| Formula | System | Theory | Remark | Result |
|---|---|---|---|---|
| bare, unpassivated (0001) surface of the α polymorph of Al₂O₃ | C atom (bonded to 2 F and C, and to O of the surface) of intact adsorbed hexafluorobutadiene, adsorbed at an areal density of 0.73/nm² | r2SCAN ΔSCF on r2SCAN+rVV10 geometries | its lab check passed, but had no case like this | C 1s binding energy (referenced to the vacuum level of the adsorbate-free surface, calibrated to one measured line) 296.72 eV |
| bare Rh(111) | C atom (bonded to H and 2 C, and to Rh of the surface; one of 4 alike) of intact adsorbed benzotriazole, coverage 1.01 per nm² | PBEsol ΔSCF on r2SCAN+rVV10 geometries | its lab check passed, but had no case like this | Fermi-referenced C 1s XPS binding energy calibrated to a single measured peak 284.47 eV |
| dried non-crystalline SiO₂ with strained, surface-exposed Si and free OH at an areal density of 1.4 nm⁻² | C atom (in C6H16HfN2; bonded to 3 H and N; C-N 1.44 Å) of reacted Hf(NEtMe)4 (split into C6H16HfN2 (on O and Si) and 2 × C3H8N (on Si)), adsorbed at an areal density of 0.69/nm² | r2SCAN ΔSCF on r2SCAN+rVV10 geometries | its lab check passed, but had no case like this; one small patch, and a learned potential made the glass; the surface is metastable, as it has a lower form; other products may be lower | C 1s binding energy (referenced to the vacuum level of the adsorbate-free surface, calibrated to one measured line) 291.27 eV |
| pristine molybdenum (110) substrate | C atom (bonded to 3 H and C; one of 3 alike) of intact adsorbed GaEt3, adsorbed at an areal density of 0.89/nm² | RPBE ΔSCF on r2SCAN+rVV10 geometries | its lab check passed, but had no case like this; at best metastable, as a reacted form is lower | Fermi-referenced C 1s XPS binding energy calibrated to a single measured peak 284.64 eV |
| pristine β-Si₃N₄(0001) | C atom (in C2H3O; bonded to 3 H and C) of reacted acetic acid (split into C2H3O (on N and Si) and OH (on Si)), adsorbed at an areal density of 0.67/nm² | PBEsol ΔSCF on r2SCAN+rVV10 geometries | its lab check passed, but had no case like this; the surface is metastable, as it has a lower form; other products may be lower | C 1s binding energy (referenced to the vacuum level of the adsorbate-free surface, calibrated to one measured line) 291.17 eV |
| clean (110) surface of RuAl | C atom (bonded to O and Ru, and to 2 Ru and Al of the surface; one of 3 alike) of intact adsorbed tricarbonyl(2,3-dimethylbutadiene)ruthenium, adsorbed at an areal density of 1.00/nm² | RPBE ΔSCF on r2SCAN+rVV10 geometries | its lab check passed, but had no case like this; at best metastable, as a reacted form is lower | Fermi-referenced C 1s XPS binding energy calibrated to a single measured peak 285.37 eV |
| (100)-oriented Si₀.₅Ge₀.₅ in the 2×1 dimer reconstruction with one chemisorbed H at every dimer atom | C atom (in C6H18N3Sn; bonded to 3 H and N; one of 6 alike) of reacted Sn(NMe2)4 (split into C6H18N3Sn (on Ge) and C2H6N (on Si)), adsorbed at an areal density of 0.82/nm² | HSE06 ΔSCF on r2SCAN+rVV10 geometries | its lab check passed, but had no case like this; one random arrangement of the alloy; other products may be lower | C 1s binding energy (referenced to the vacuum level of the adsorbate-free surface, calibrated to one measured line) 289.82 eV |
| Ir(111), with a quarter layer of O in fcc hollows (2×2) | C atom (bonded to 3 F and C; one of 2 alike) of intact adsorbed hexafluoroacetylacetone (enol), coverage 0.98 per nm² | r2SCAN ΔSCF on r2SCAN+rVV10 geometries | its lab check passed, but had no case like this; a bond of the surface opens | Fermi-referenced C 1s XPS binding energy calibrated to a single measured peak 291.46 eV |
| gaseous cyclohexene | C atom (bonded to 2 H and 2 C; C-C 1.50 to 1.53 Å; one of 2 alike), free molecule | r2SCAN ΔSCF on r2SCAN+rVV10 geometries | - | C 1s XPS binding energy on the vacuum scale with single-line experimental calibration 290.50 eV; ΔEB(C 1s) relative to C bound to 4 H in CH₄(g) -0.34 eV; initial-state component of the C 1s binding energy shift with respect to C coordinated by 4 H atoms in gaseous CH₄ 0.49 eV; C 1s BE shift due to final-state effects, referenced to C with 4 bonded H neighbors in CH₄ vapor -0.83 eV |
| bare Ru(0001) | C atom (bonded to 3 C and Ru; one of 2 alike) of intact adsorbed tricarbonyl(2,3-dimethylbutadiene)ruthenium, coverage 0.99 per nm² | RPBE ΔSCF on r2SCAN+rVV10 geometries | its lab check passed, but had no case like this; at best metastable, as a reacted form is lower; a charge-transfer final state, so the main line may lie higher | Fermi-referenced C 1s XPS binding energy calibrated to a single measured peak 284.81 eV |
| hydroxylated monoclinic HfO₂ (001) facet with 7.6 μ-OH groups per nm² | C atom (in C6H17HfN2O; bonded to 3 H and C; one of 2 alike) of the adsorbed product of the step O-Hf(NEtMe)3* + H2O → O-Hf(NEtMe)2(OH)* + HNEtMe (earlier: Hf(NEtMe)4 binds at O-H and loses NEtMe as HNEtMe), adsorbed at an areal density of 0.95/nm² | HSE06 ΔSCF on r2SCAN+rVV10 geometries | its lab check passed, but had no case like this; the product may have lower forms | C 1s binding energy (referenced to the vacuum level of the adsorbate-free surface, calibrated to one measured line) 289.56 eV |
| clean (100) surface of TiN | C atom (bonded to 3 H and O) of intact adsorbed MeOH, adsorbed at an areal density of 0.86/nm² | RPBE ΔSCF on r2SCAN+rVV10 geometries | its lab check passed, but had no case like this | Fermi-referenced C 1s XPS binding energy calibrated to a single measured peak 287.69 eV |
| clean (110) surface of GaAs | C atom (in CH3; bonded to 3 H, and to Ga of the surface) of reacted GaMe3 (split into C2H6Ga (on As) and CH3 (on Ga)), adsorbed at an areal density of 0.74/nm² | HSE06 ΔSCF on r2SCAN+rVV10 geometries | its lab check passed, but had no case like this; other products may be lower | C 1s binding energy (referenced to the vacuum level of the adsorbate-free surface, calibrated to one measured line) 288.01 eV |
| gaseous (ethyldimethylamine)trihydridoaluminium (AlH3(NEtMe2)) | C atom (bonded to 3 H and N; one of 2 alike), free molecule | HSE06 ΔSCF on r2SCAN+rVV10 geometries | its lab check passed, but lacked some of these elements | C 1s XPS binding energy on the vacuum scale with single-line experimental calibration 292.00 eV; ΔEB(C 1s) relative to C bound to 4 H in CH₄(g) 1.16 eV |
| gaseous hexafluoroacetylacetone (enol) (Hhfac) | C atom (bonded to 3 F and C; C-F 1.34 Å, C-C 1.52 Å), free molecule | r2SCAN ΔSCF on r2SCAN+rVV10 geometries | - | C 1s XPS binding energy on the vacuum scale with single-line experimental calibration 299.11 eV; ΔEB(C 1s) relative to C bound to 4 H in CH₄(g) 8.27 eV; initial-state component of the C 1s binding energy shift with respect to C coordinated by 4 H atoms in gaseous CH₄ 8.48 eV; C 1s BE shift due to final-state effects, referenced to C with 4 bonded H neighbors in CH₄ vapor -0.21 eV |
| pristine cobalt (0001) substrate | C atom (in C2H5S; bonded to 3 H and C) of the adsorbed product of the step EtSH → SEt* + H* (EtSH dissociates at a bond to H), adsorbed at an areal density of 1.19/nm² | PBEsol ΔSCF on r2SCAN+rVV10 geometries | its lab check passed, but had no case like this; the product may have lower forms; the hole is probably overscreened in this small cell | Fermi-referenced C 1s XPS binding energy calibrated to a single measured peak 284.76 eV |
| bare amorphous InGaZnO₄ substrate | C atom (bonded to 3 H and Ga, and to Zn of the surface) of intact adsorbed GaMe3, adsorbed at an areal density of 0.86/nm² | r2SCAN ΔSCF on r2SCAN+rVV10 geometries | its lab check passed, but had no case like this; one small patch, and a learned potential made the glass; at best metastable, as a reacted form is lower | C 1s binding energy (referenced to the vacuum level of the adsorbate-free surface, calibrated to one measured line) 289.58 eV |
| pristine aluminum (111) substrate | C atom (bonded to H, N and C; one of 2 alike) of intact adsorbed pyridine, adsorbed at an areal density of 0.91/nm² | RPBE ΔSCF on r2SCAN+rVV10 geometries | its lab check passed, but had no case like this | Fermi-referenced C 1s XPS binding energy calibrated to a single measured peak 285.24 eV |
| clean (110) surface of NiAl | C atom (in C4H10Ga; bonded to 2 H, C and Ga; one of 2 alike) of reacted GaEt3 (split into C4H10Ga (on Al and Ni) and C2H5 (on Al and Ni)), adsorbed at an areal density of 1.08/nm² | PBEsol ΔSCF on r2SCAN+rVV10 geometries | its lab check passed, but had no case like this; other products may be lower | Fermi-referenced C 1s XPS binding energy calibrated to a single measured peak 283.52 eV |
| pristine bixbyite-type Y₂O₃(111) | C atom (in C2H3O2; bonded to 3 H and C) of reacted acetic acid (split into C2H3O2 (on Y) and H (on O)), adsorbed at an areal density of 0.52/nm² | HSE06 ΔSCF on r2SCAN+rVV10 geometries | its lab check passed, but had no case like this; other products may be lower | C 1s binding energy (referenced to the vacuum level of the adsorbate-free surface, calibrated to one measured line) 290.59 eV |
| gaseous 1-methoxy-2-methyl-2-propanol (Hmmp) | C atom (bonded to 3 H and C; one of 2 alike), free molecule | RPBE ΔSCF on r2SCAN+rVV10 geometries | - | C 1s XPS binding energy on the vacuum scale with single-line experimental calibration 290.26 eV; ΔEB(C 1s) relative to C bound to 4 H in CH₄(g) -0.58 eV |
| Si(100)(2×1) with 0.5 ML NH₂ and 0.5 ML H paired on each dimer, with NH₂ confined to one side of the row | C atom (in CO; bonded to O, and to N and Si of the surface) of reacted CO (turned into CH2NO (with NH2 from the slab, on Si)), adsorbed at an areal density of 0.85/nm² | HSE06 ΔSCF on r2SCAN+rVV10 geometries | other products may be lower; less sure, as electrons probably drifted into a level that the hole pulls down | C 1s binding energy (referenced to the vacuum level of the adsorbate-free surface, calibrated to one measured line) 291.23 eV |
| pristine tungsten (110) substrate | C atom (bonded to O and 2 C, and to W of the surface; one of 2 alike) of intact adsorbed hexafluoroacetylacetone (enol), adsorbed at an areal density of 0.88/nm² | PBEsol ΔSCF on r2SCAN+rVV10 geometries | its lab check passed, but had no case like this | Fermi-referenced C 1s XPS binding energy calibrated to a single measured peak 285.72 eV |
| gaseous hexamethyldisilazane (SiMe3(NHSiMe3)) | C atom (bonded to 3 H and Si; one of 6 alike), isolated molecule | r2SCAN ΔSCF on r2SCAN+rVV10 geometries | - | C 1s XPS binding energy on the vacuum scale with single-line experimental calibration 289.61 eV; ΔEB(C 1s) relative to C bound to 4 H in CH₄(g) -1.23 eV; initial-state component of the C 1s binding energy shift with respect to C coordinated by 4 H atoms in gaseous CH₄ -0.26 eV; C 1s BE shift due to final-state effects, referenced to C with 4 bonded H neighbors in CH₄ vapor -0.97 eV |
| OH-terminated bixbyite In₂O₃(111) with a bridging OH density of 3.4 nm⁻² | C atom (in CH3O3S; bonded to 3 H and S) of the adsorbed product of the step OH* + MeSO3H → O3SMe* + H2O, adsorbed at an areal density of 0.56/nm² | r2SCAN ΔSCF on r2SCAN+rVV10 geometries | its lab check passed, but had no case like this; the product may have lower forms | C 1s binding energy (referenced to the vacuum level of the adsorbate-free surface, calibrated to one measured line) 290.85 eV |